Computed values

| Formula | System | Functional | Hirshfeld (stockholder) charge of the reacting H atom in the transition structure [e] | Hirshfeld (stockholder) charge of the reacting Si atom in the transition structure [e] | Hirshfeld (stockholder) charge of the reacting N atom in the transition structure [e] | Post-reaction HOMO level of the slab relative to E_vac (any gaseous by-product removed) [eV] | Position of the reacted slab's lowest empty electronic state relative to E_vac after release of any product gas [eV] |
|---|---|---|---|---|---|---|---|
| hydroxylated α-Al2O3(0001) surface bearing 15.3 bridging OH per nm² | reaction O-H* + Si(NMe2)4 → O-Si(NMe2)3* + HNMe2 (first ligand exchange), cell area 1.37 nm² | r2SCAN+rVV10 | 0.09 | 0.53 | -0.05 | -4.61 | -0.64 |